Simulation summary

Within r²SCAN, NaB2CN [Pmmn] is found to have a formation energy of -0.65 eV atom⁻¹.
Within r²SCAN+rVV10, orthorhombic NbO2I [Ama2] is found to have a formation energy of -2.23 eV atom⁻¹.